Task: estimate the DFT-r2SCAN result for La4Mo2O11 (space group P42/n).
Answer: formation energy -3.2 eV per atom

Q: What does DFT-r2SCAN give for Th3Mg2Zn9 (space group Immm)?
A: The formation energy is -0.3 eV per atom.

Q: What does r2SCAN+U give for V12O29 (space group C2/m)?
A: The formation energy is -2.3 eV per atom.

Q: What does r2SCAN+rVV10 give for Na7Al3O8 (space group P-1)?
A: The formation energy is -2.4 eV per atom.

Task: estimate the DFT-r2SCAN result for double perovskite Ba2MnMoO6.
Answer: formation energy -2.7 eV per atom

Q: What does DFT-r2SCAN give for Sr6BiAl(BO3)6 (space group R-3)?
A: The formation energy is -2.9 eV per atom.

Q: What does DFT-r2SCAN give for SrSbF5 (space group Pbcm)?
A: The formation energy is -3.3 eV per atom.

Q: What does r2SCAN+U give for Fe3O2(BO3) (space group Pbam)?
A: The formation energy is -1.9 eV per atom.

Task: estimate the DFT-r2SCAN result for WC-type ZrS.
Answer: formation energy -1.9 eV per atom

Q: What does DFT-r2SCAN give for MnFe7 (space group Fm-3m)?
A: The formation energy is 0.1 eV per atom.

Task: estimate the HSEsol result for BeGeAs2 (space group I-42d).
Answer: formation energy -0.3 eV per atom

Task: estimate the DFT-r2SCAN result for K2NiH5 (space group P4/mmm).
Answer: formation energy -0.3 eV per atom

Task: estimate the DFT-r2SCAN result for Ti2MnRh (space group Fm-3m).
Answer: formation energy -0.5 eV per atom

Q: What does DFT-r2SCAN give for Hf3Co8Ga (space group R3m)?
A: The formation energy is -0.3 eV per atom.

Q: What does r2SCAN+rVV10 give for MgInGaSe4 (space group I-4)?
A: The formation energy is -0.9 eV per atom.

Task: estimate the r2SCAN+rVV10 result for Sc4Bi3Se (space group Cmmm).
Answer: formation energy -1.1 eV per atom

Task: estimate the DFT-r2SCAN result for La5Si3 (space group P63/mcm).
Answer: formation energy -0.6 eV per atom

Task: estimate the DFT-r2SCAN result for Mo4N3 (space group Imm2).
Answer: formation energy -0.5 eV per atom

Task: estimate the DFT-r2SCAN result for ScZr3N (space group Pm-3m).
Answer: formation energy -0.8 eV per atom

Task: estimate the r2SCAN+rVV10 result for ZnIn2SnP4 (space group I-42m).
Answer: formation energy -0.3 eV per atom

Q: What does DFT-r2SCAN give for Cd2ZnS3 (space group Cmc21)?
A: The formation energy is -0.9 eV per atom.

Q: What does r2SCAN+rVV10 give for Sn(SCN)F (space group Pnma)?
A: The formation energy is -0.7 eV per atom.

Q: What does DFT-r2SCAN give for Sr3Y2O6 (space group I4/mmm)?
A: The formation energy is -3.2 eV per atom.

Q: What does DFT-r2SCAN give for BaSr2MgSi2O8 (space group P-3m1)?
A: The formation energy is -3.3 eV per atom.